DFT results

formula; space group; case; method; remark; result
periclase (MgO); -; nearest-neighbor N_O–Ti_Mg pair, charge 0, spin 1/2, about C4v symmetry, nucleus: O with 5 Mg at 2.09 to 2.14 Å and 1 Ti at 2.13 Å, 2.13 Å from the atom with the most spin, mean of 4 alike; DFT-HSE06; -; "¹⁷O isotropic hyperfine coupling constant 1.07 MHz; anisotropic part b of the ¹⁷O hyperfine interaction (A∥ = a_iso + 2b) -3.68 MHz; electric quadrupole interaction constant eQV_zz/h of O-17 -0.62 MHz; η_Q 0.41; Voronoi spin population of the atom 0.028 electrons; p-orbital spin population in the atom's PAW sphere 0.009 electrons"
rutile GeO2; P42/mnm; nearest-neighbor As_Ge–F_O pair, charge +1, spin 1/2, about Cs symmetry, nucleus: O with 1 As at 1.78 Å and 2 Ge at 1.93 to 1.95 Å, 1.78 Å from the atom with the most spin; DFT-HSE06; this charge is never the stable one; "¹⁷O isotropic hyperfine coupling constant -22.6 MHz; anisotropic part b of the ¹⁷O hyperfine interaction (A∥ = a_iso + 2b) -5.52 MHz; electric quadrupole interaction constant eQV_zz/h of O-17 8.48 MHz; η_Q 0.49; Voronoi spin population of the atom 0.028 electrons; s-orbital spin population in the atom's PAW sphere 0.003 electrons"
monoclinic ZrO2; -; W_Zr, charge 0, spin 1, about C1 symmetry, nucleus: O with 2 Zr at 2.05 to 2.13 Å and 1 W at 2.06 Å, 2.06 Å from the atom with the most spin; PBEsol on HSE06 geometries; -; "¹⁷O isotropic hyperfine coupling constant 3.16 MHz; anisotropic part b of the ¹⁷O hyperfine interaction (A∥ = a_iso + 2b) -2.40 MHz; electric quadrupole interaction constant eQV_zz/h of O-17 -2.66 MHz; Voronoi spin population of the atom 0.087 electrons"
HfSiO4; I41/amd; nearest-neighbor La_Hf–V_O pair, charge 0, spin 1/2, about Cs symmetry, nucleus: O with 1 Si at 1.61 Å and 2 Hf at 2.21 to 2.25 Å, 1.61 Å from the atom with the most spin; DFT-HSE06; this charge is never the stable one; "¹⁷O isotropic hyperfine coupling constant -57.8 MHz; anisotropic part b of the ¹⁷O hyperfine interaction (A∥ = a_iso + 2b) -14.2 MHz; electric quadrupole interaction constant eQV_zz/h of O-17 3.64 MHz; η_Q 0.80; Voronoi spin population of the atom 0.088 electrons; s-orbital spin population in the atom's PAW sphere 0.007 electrons"
monoclinic HfO2; -; nearest-neighbor Sn_Hf–W_Hf pair, charge +1, spin 1/2, about C1 symmetry, nucleus: O with 1 W at 1.93 Å and 2 Hf at 2.17 Å, 1.93 Å from the atom with the most spin; PBEsol on HSE06 geometries; -; "¹⁷O isotropic hyperfine coupling constant 3.44 MHz; anisotropic part b of the ¹⁷O hyperfine interaction (A∥ = a_iso + 2b) -5.82 MHz; Voronoi spin population of the atom 0.039 electrons"
α-Al2O3; R-3c; Hf on Al's site next to N on O's site, charge +1, spin 1/2, about C1 symmetry, nucleus: O with 4 Al at 1.86 to 1.98 Å, 2.66 Å from the atom with the most spin; DFT-HSE06; -; "¹⁷O isotropic hyperfine coupling constant -3.54 MHz; anisotropic part b of the ¹⁷O hyperfine interaction (A∥ = a_iso + 2b) -3.59 MHz; electric quadrupole interaction constant eQV_zz/h of O-17 2.50 MHz; η_Q 0.45; Voronoi spin population of the atom 0.018 electrons; s-orbital spin population in the atom's PAW sphere 0.001 electrons"
beta-Ga2O3; C2/m; nearest-neighbor Fe_Ga–Li_Ga pair, charge -2, spin 5/2, on the Ga site with 6 O at a mean 2.00 Å and the Ga site with 6 O at a mean 2.00 Å, about C1 symmetry, nucleus: O with 3 Ga at 1.85 to 2.11 Å and 1 Fe at 2.08 Å, 2.08 Å from the atom with the most spin; PBEsol on HSE06 geometries; -; "¹⁷O isotropic hyperfine coupling constant -10.1 MHz; anisotropic part b of the ¹⁷O hyperfine interaction (A∥ = a_iso + 2b) -3.02 MHz; electric quadrupole interaction constant eQV_zz/h of O-17 -2.92 MHz; Voronoi spin population of the atom 0.096 electrons"
zircon (ZrSiO4); -; nearest-neighbor La_Zr–H_i pair, charge +2, spin 1, about C1 symmetry, nucleus: O with 1 Si at 1.60 Å, 1 Zr at 2.17 Å and 1 La at 2.41 Å, 2.33 Å from the atom with the most spin; r²SCAN on HSE06 geometries; "the defect's images may have set the spin's place; in a test radical the isotropic part was over 25% off the all-electron value"; "¹⁷O isotropic hyperfine coupling constant -10.2 MHz; anisotropic part b of the ¹⁷O hyperfine interaction (A∥ = a_iso + 2b) -16.0 MHz"
wurtzite ZnO; P63mc; nearest-neighbor Li_Zn–Li_Zn pair, charge -1, spin 1/2, about C1 symmetry, nucleus: O with 3 Zn at 1.93 to 1.94 Å and 1 Li at 1.95 Å, 3.0 Å from the atom with the most spin; DFT-HSE06; -; "¹⁷O isotropic hyperfine coupling constant -6.70 MHz; anisotropic part b of the ¹⁷O hyperfine interaction (A∥ = a_iso + 2b) -6.10 MHz; electric quadrupole interaction constant eQV_zz/h of O-17 2.55 MHz; η_Q 0.20; Voronoi spin population of the atom 0.034 electrons; s-orbital spin population in the atom's PAW sphere 0.001 electrons"
alpha-quartz SiO2; P3221; nearest-neighbor F_O–Zr_Si pair, charge 0, spin 1/2, about C1 symmetry, nucleus: O with 2 Si at 1.62 Å, 3.36 Å from the atom with the most spin; PBEsol on HSE06 geometries; this charge is never the stable one; "¹⁷O isotropic hyperfine coupling constant -114 MHz; anisotropic part b of the ¹⁷O hyperfine interaction (A∥ = a_iso + 2b) -4.63 MHz; electric quadrupole interaction constant eQV_zz/h of O-17 -5.32 MHz; Voronoi spin population of the atom 0.073 electrons"
bixbyite In2O3; Ia-3; As_O, charge +2, spin 1/2, about C1 symmetry, nucleus: O with 4 In at 2.14 to 2.24 Å, 3.56 Å from the atom with the most spin; PBEsol on HSE06 geometries; this charge is never the stable one; "¹⁷O isotropic hyperfine coupling constant -10.2 MHz; anisotropic part b of the ¹⁷O hyperfine interaction (A∥ = a_iso + 2b) -5.93 MHz; electric quadrupole interaction constant eQV_zz/h of O-17 1.48 MHz; Voronoi spin population of the atom 0.042 electrons"
hexagonal La2O3; P-3m1; nearest-neighbor Zr_La–H_i pair, charge +1, spin 1/2, about C1 symmetry, nucleus: O with 1 H at 1.02 Å and 5 La at 2.47 to 2.94 Å, 1.02 Å from the atom with the most spin; DD-PBE0 on HSE06 geometries; this charge is never the stable one; "¹⁷O isotropic hyperfine coupling constant -114 MHz; anisotropic part b of the ¹⁷O hyperfine interaction (A∥ = a_iso + 2b) -16.7 MHz; electric quadrupole interaction constant eQV_zz/h of O-17 -6.04 MHz; Voronoi spin population of the atom 0.102 electrons"
rutile SnO2; -; Bi_Sn, charge 0, spin 1/2, about D2h symmetry, nucleus: O with 2 Sn at 2.05 Å and 1 Bi at 2.18 Å, 2.18 Å from the atom with the most spin, mean of 4 alike; DD-PBE0 on HSE06 geometries; -; "¹⁷O isotropic hyperfine coupling constant -74.1 MHz; anisotropic part b of the ¹⁷O hyperfine interaction (A∥ = a_iso + 2b) -18.6 MHz; electric quadrupole interaction constant eQV_zz/h of O-17 6.72 MHz; Voronoi spin population of the atom 0.112 electrons"
rutile TiO2; -; Cr_Ti, charge 0, spin 1, about C2 symmetry, nucleus: O with 2 Ti at 1.93 to 1.96 Å and 1 Cr at 1.94 Å, 1.94 Å from the atom with the most spin, mean of 2 alike; DD-PBE0 on HSE06 geometries; -; "¹⁷O isotropic hyperfine coupling constant 1.93 MHz; anisotropic part b of the ¹⁷O hyperfine interaction (A∥ = a_iso + 2b) 1.77 MHz; electric quadrupole interaction constant eQV_zz/h of O-17 -2.49 MHz; Voronoi spin population of the atom 0.013 electrons"
C-type Y2O3; -; nearest-neighbor Ca_Y–Zr_Y pair, charge +1, spin 1/2, on the Y site with 6 O at a mean 2.28 Å and the Y site with 6 O at a mean 2.28 Å, about C1 symmetry, nucleus: O with 3 Y at 2.30 to 2.54 Å and 1 Ca at 2.50 Å, with the most spin; r²SCAN on HSE06 geometries; in a test radical the isotropic part was over 25% off the all-electron value; "¹⁷O isotropic hyperfine coupling constant -69.9 MHz; anisotropic part b of the ¹⁷O hyperfine interaction (A∥ = a_iso + 2b) -94.9 MHz"
ordered Hf0.5Zr0.5O2; Pc; nearest-neighbor Sc_Hf–W_Hf pair, polar orthorhombic phase, Hf and Zr in alternate (001) planes, charge 0, spin 1/2, about C1 symmetry, nucleus: O with 1 W at 2.06 Å, 2 Zr at 2.17 to 2.30 Å and 1 Hf at 2.28 Å, 2.06 Å from the atom with the most spin; r²SCAN on HSE06 geometries; in a test radical the isotropic part was over 25% off the all-electron value; "¹⁷O isotropic hyperfine coupling constant -3.69 MHz; anisotropic part b of the ¹⁷O hyperfine interaction (A∥ = a_iso + 2b) -4.72 MHz"